{"formula": "Cd6Si2NF", "sg": "Fm-3m", "xc": "r2SCAN", "mass per unit volume [g/cc]": 6.540, "average nearest-neighbor distance ⟨dNN⟩ [Å]": 2.465, "a [Å]": 9.188, "mean bond length between the Cd site and its 2 nearest neighbours [Å]": 2.297}